DFT results

HSE06 on r²SCAN geometries gives bulk Ge (Fd-3m) containing Sn_Ge defects at a site fraction of 1.56% (6.8×10²⁰ cm⁻³) (neutral dopants arranged periodically, fixed undoped r2SCAN cell, without spin-orbit interaction, Ec evaluated at L) (remark: not checked against measurements) a valence-band shift ΔEv relative to the undoped crystal, aligned at the host cores of 0.020 eV, a valence-band-edge spectral weight after doping of 99 %, a Sn share of the VB edge of 2.4 %, a change in CBM energy due to doping, with the host atom cores as reference of 0.018 eV, an unfolded spectral weight of the conduction band minimum of 98 % and a CBM weight on Sn of 1.0 %.
r²SCAN predicts that heavily P-doped 4H-SiC (P6_3mc) with 6.25% substitution on the C sublattice (3.0×10²¹ cm⁻³) (periodic neutral impurity centers of 3m symmetry, hexagonal site with a first shell of 4 Si, pristine r2SCAN lattice vectors, non-SOC calculation) (remark: not checked against measurements; another form is close in energy, and other methods may prefer it; its carriers are neither clearly free nor bound) has a valence-band shift ΔEv relative to the undoped crystal, aligned at the host cores of 0.325 eV, a valence-band-edge spectral weight after doping of 63 % and a P share of the VB edge of 27 %.
LAK on r²SCAN geometries gives 3C-SiC:B (F-43m, 0.926% of Si sites, [B] = 4.5×10²⁰ cm⁻³) (neutral dopants in a periodic supercell, undoped r2SCAN lattice parameters, without SOC) (remark: not checked against measurements) a valence-band shift ΔEv relative to the undoped crystal, aligned at the host cores of 0.073 eV, a valence-band-edge spectral weight after doping of 93 %, a B share of the VB edge of 1.0 %, a change in CBM energy due to doping, with the host atom cores as reference of 0.039 eV, an unfolded spectral weight of the conduction band minimum of 100 % and a CBM weight on B of 0.1 %.
TASK on r²SCAN geometries predicts that Si3Ge in the P-4m2 structure with 4.17% N occupancy of the Si sublattice (1.5×10²¹ cm⁻³) (ordered alloy, periodic array of neutral dopants, site beside 4 Si, at the undoped r2SCAN lattice, site symmetry m, no spin-orbit coupling) (remark: not checked against measurements; another form is close in energy, and other methods may prefer it) has a valence-band shift ΔEv relative to the undoped crystal, aligned at the host cores of -0.080 eV, a valence-band-edge spectral weight after doping of 80 %, a N share of the VB edge of 3.2 %, a valence-band-edge spin splitting ΔEv (minority − majority) of -0.052 eV, a change in CBM energy due to doping, with the host atom cores as reference of 0.022 eV and an unfolded spectral weight of the conduction band minimum of 93 %.
LAK on r²SCAN geometries gives bulk Si (Fd-3m) containing Ga_Si defects at a site fraction of 0.781% (3.9×10²⁰ cm⁻³) (neutral dopants in a periodic supercell, undoped r2SCAN lattice parameters, without SOC) (remark: not checked against measurements) a valence-band shift ΔEv relative to the undoped crystal, aligned at the host cores of 0.093 eV, a valence-band-edge spectral weight after doping of 91 %, a Ga share of the VB edge of 4.6 %, a change in CBM energy due to doping, with the host atom cores as reference of 0.030 eV, an unfolded spectral weight of the conduction band minimum of 99 % and a CBM weight on Ga of 0.5 %.